According to r2SCAN+rVV10, P4/nmm PaAs2(001) on P-4m2 AlInP2(001) [zincblende (100)] has a shortest interatomic distance across the interface of 2.82 Å and an interface dipole Δ of 0.243 eV.
According to r2SCAN+rVV10, cubic C(100) covered by orthorhombic AgCuS(110), lattice match 2 has a shortest interatomic distance across the interface of 1.89 Å and an interface dipole Δ of -0.476 eV.
According to r2SCAN meta-GGA, Ni2Ge on InGaAs2(001) has an interfacial energy of 0.766 J m-2.
At the r2SCAN+rVV10 with HSE06 band edges level, hexagonal MoS2(0001) on cubic LiI(100), lattice match 2 shows a valence band offset of the film with respect to the substrate of 0.542 eV and a conduction band offset of the film with respect to the substrate of -2.98 eV.
According to r2SCAN+rVV10 with HSE06 band edges, trigonal La2O2S(01-11) on tetragonal PrSF(001) (remark: 4f levels left out) has a valence band offset of the film with respect to the substrate of -0.324 eV and a conduction band offset of the film with respect to the substrate of 1.68 eV.
At the r2SCAN+rVV10 level, cubic AlSb(110) covered by orthorhombic BaCu2Se2(001) shows a W_sep of 0.861 J m-2, a shortest interatomic distance across the interface of 2.42 Å and an interface dipole Δ of 0.313 eV.
At the r2SCAN+rVV10 level, tetragonal BaHfN2(001) covered by cubic TiN(100) (remark: this method failed a lab check: work of separation) shows a W_sep of 0.967 J m-2.
At the r2SCAN+rVV10 level, cubic Pt(100) covered by tetragonal Ta2B(001) shows a W_sep of 6.90 J m-2, a shortest interatomic distance across the interface of 2.63 Å and a Φ(film) − Φ(substrate) of -0.681 eV.
According to r2SCAN+rVV10, hexagonal ZnO(11-20) covered by tetragonal AgAuF4(100) has a W_sep of 0.874 J m-2, a shortest interatomic distance across the interface of 2.06 Å and an interface dipole Δ of 0.255 eV.
According to r2SCAN+rVV10, a vertical Mo0.25W0.75Te2/WSSe heterostructure of monolayers has an interlayer binding energy of 17.6 meV/Å², a van der Waals gap of 3.75 Å and an interface dipole Δ of -0.0193 eV.
According to r2SCAN with HSE06 band edges, Pt3Ir deposited on a-Al2O3 (remark: a learned potential made the glass; doubtful) has a hole Schottky barrier of 3.03 eV.
According to r2SCAN meta-GGA, NbTi2B4 (Imm2) has a magnetic moment of 0.00 Bohr magnetons per atom.
According to r2SCAN with HSE06 band edges, RuW deposited on a-SiO2 (remark: a learned potential made the glass; doubtful) has a hole Schottky barrier of 5.12 eV.
According to r2SCAN+rVV10, a vertical MoO3/PtSe2 heterostructure of monolayers (remark: unreliable, as it has next to no gap) has an interlayer binding energy of 10.9 meV/Å² and a van der Waals gap of 3.00 Å.
According to r2SCAN+rVV10, monoclinic BiVO4(010) covered by tetragonal BaSe3(001) has a W_sep of 0.466 J m-2, a shortest interatomic distance across the interface of 2.71 Å and an interface dipole Δ of 0.182 eV.
According to r2SCAN+rVV10 with HSE06 band edges, P42/nmc ZrO2(100) on Fm-3m Mg2Si(110) has a valence band offset of the film with respect to the substrate of -4.61 eV and a conduction band offset of the film with respect to the substrate of 0.542 eV.